NiCu (P-6m2) by PBE → average electron speed at the Fermi level 3.589 10⁵ m/s
trigonal BaSi2 (P-3m1) by LDA (remark: doubtful) → average electron speed at the Fermi level 5.478 10⁵ m/s
AuBi2 (Fm-3m) by PW91 → average electron speed at the Fermi level 12.83 10⁵ m/s
NiAs-type PtBi (P63/mmc) by PBE → average electron speed at the Fermi level 8.813 10⁵ m/s